[r2SCAN] C3Mn4N in P-43m, No. 215: bulk modulus = 154 GPa
[r2SCAN] K2Nb3VO11 in P1: bulk modulus = 138 GPa
[vdW-DF-cx] Co2Nb in Immm, No. 71: net moment = 0.53 μB/atom
[PBEsol] Ni3Pd5Te in C2/m, No. 12: energy of formation = -0.08 eV/atom
[r2SCAN] In2Ga3N5 in P21: volume = 12.9 Å³/atom
[r2SCAN+rVV10] Al5BiP4 in Cmc2_1, No. 36: theoretical band gap = 1.75 eV
[r2SCAN] Ga2HfO5 in Cmcm: volume = 12.0 Å³/atom
[r2SCAN] C15 LaPt2 in Fd-3m: net moment = 0.00 μB/atom
[r2SCAN] Hf2TiNbGa2 in P-4m2: net moment = 0.00 μB/atom
[r2SCAN] TiMn2GeC in Cmcm: largest atomic moment = 2.71 μB, magnetisation = 1.01 T, size of the spin polarisation at Fermi level = 8 %, lead of parallel spins over the best other order = 6 meV per magnetic atom
[r2SCAN] CoN3Sr4 in P2_1/c, No. 14: largest atomic moment = 1.62 μB, magnetisation = 0.00 T, lead of parallel spins over the best other order = -9 meV per magnetic atom
[r2SCAN+rVV10] NiBBi in C2/m: density = 9.19 g/cm³, energy above competing phases = 208 meV/atom, cohesive energy = 4.55 eV/atom, states at Fermi level = 0.37 per eV per atom
[r2SCAN] N4Nb2Ni in P2/c, No. 13: density = 6.08 g/cm³, cohesive energy = 5.96 eV/atom
[HSE06] cadmium pyroantimonate in Fd-3m, No. 227: theoretical least direct gap = 2.33 eV, theoretical band gap with spin-orbit coupling = 2.21 eV
[r2SCAN+rVV10] CoLa2S5Ti in P2_1/m, No. 11: energy of formation = -1.85 eV/atom
[r2SCAN+U] F8Mn2Na8O3Zn in Cm, No. 8: volume = 11.6 Å³/atom